DFT results

Task: estimate the HSE06 result for monoclinic W3Sb2O12 in P2_1/c.
Answer: atomic volume 15.5 Å3/atom

Q: What does PBEsol give for CsCl-type MgRh in Pm-3m?
A: The bulk elastic modulus is 129 GPa.